First-principles data

Compound; Space group; System; Method; Remark; Result
clean α-Al2O3(0001) surface; -; recoil ejection of O from the surface, 1.37 nm² cell at 0 K, O with 3 O-Al bonds to the surface lying 0.14 Å below the highest atom, kick at 50° from the outward normal and a random open azimuth; r²SCAN+rVV10 on r²SCAN geometries; not checked against measurements; frozen-atom removal energy (to take neutral O far away with every atom frozen) 9.49 eV
Si(100)-(2×1), with one Cl on each dimer atom; -; one impact of a neutral 75 eV Ar atom, incident along the normal, aimed at a point 0.1 Å from the middle of the widest gap between the top atoms, on a line that passes 1.90 Å from Si 1.2 Å below the top and 0.15 Å from Si 2.5 Å below the top, slab at 0 K, at the moment of the greatest force on the projectile; r²SCAN+rVV10 on r²SCAN geometries; "not checked against measurements; one trajectory, not a mean"; potential energy (relative to the slab at rest and the projectile far away) 34.64 eV
clean Ge(100)-p(2×2) surface with asymmetric dimers; -; "surface Ge atom (bonded to 3 Ge, and to N of the adsorbate; 0.5 Å below the adsorbate-free surface's top heavy atom) beside intact adsorbed trisilylamine, surface concentration Γ = 0.78 nm⁻²"; HSE06 ΔSCF on r²SCAN+rVV10 geometries; "its lab check passed, but had no case like this; a 3p hole stands in for the 3d one; at best metastable, as a reacted form is lower"; "core-level Ge 3d5/2 binding energy (from the vacuum level of the adsorbate-free surface, calibrated to one measured line) 34.34 eV; core-level Ge 3d5/2 binding-energy shift (relative to the substrate's own line) 0.52 eV"
HfO2; Pca2_1; N-for-O substitution adjacent to a Sc-for-Hf substitution, charge +1, spin 1/2, on the O site with 3 Hf at a mean 2.10 Å, about C1 symmetry, nucleus: Sc with 6 O at 1.99 to 2.27 Å and 1 N at 2.08 Å, part of the defect, 2.08 Å from the atom with the most spin; r²SCAN on HSE06 geometries; "transition-metal guests' couplings missed their lab check; the electron may be partly the host's own"; "isotropic ⁴⁵Sc hyperfine coupling a -10.6 MHz; axial ⁴⁵Sc hyperfine coupling b (A∥ = a + 2b) 3.66 MHz"